SevenNet-0 (machine-learned potential) run on CdMgAsCl (space group P-6m2) (remark: doubtful: it includes the strain energy of another functional's geometry) finished: formation energy = -0.69 eV per atom
PET-OMat-S (machine-learned potential) run on ordered Al0.5In0.5N (space group Pm) finished: formation energy = -0.34 eV per atom
DFT (PBE) run on NbOTe (space group Cmmm) finished: formation energy = -1.20 eV per atom
SevenNet-0 (machine-learned potential) run on Fe3Co2Pd (space group P-3m1) finished: formation energy = -0.03 eV per atom
DFT (r2SCAN) run on HfSnSi2O8 (space group I-4m2) (remark: doubtful: it includes the strain energy of another functional's geometry) finished: formation energy = -2.95 eV per atom
PBE+U run on EuReBC (space group Pmmn) finished: formation energy = 0.08 eV per atom
WC run on NaLaZr2O6 (space group Cm) (remark: doubtful: it includes the strain energy of another functional's geometry) finished: formation energy = -3.22 eV per atom
PET-OMat-S+D3(BJ) (machine-learned potential) run on ordered HgSe0.5Te0.5 (space group P-4m2) finished: formation energy = -0.11 eV per atom